First-principles data

InAl3P4 [P-43m] was studied in a calculation of effective masses (r²SCAN on HSE06's structure, without spin-orbit coupling), where its magnitude of the exchange splitting of the conduction band edge equals 0.00 eV, its interband spacing to the next-higher band at the electron band edge equals 0.00 eV, its smallest separation ΔE_min to the next band for near-edge hole states equals 0.00 eV, its hole effective mass in the lightest direction equals 0.64 m0, its highest hole effective mass in any crystal direction equals 0.64 m0 and its depth of the highest opposite-spin valence state below the valence band maximum equals 0.00 eV. Within a calculation of effective masses (r²SCAN on HSE06's structure, without spin-orbit coupling), Cd8Te7S [F-43m] is found to have a magnitude of the exchange splitting of the conduction band edge of 0.00 eV, an interband spacing to the next-higher band at the electron band edge of 1.18 eV, a smallest separation ΔE_min to the next band for near-edge hole states of 0.00 eV, a hole effective mass in the lightest direction of 0.64 m0, a highest hole effective mass in any crystal direction of 0.64 m0 and a depth of the highest opposite-spin valence state below the valence band maximum of 0.00 eV.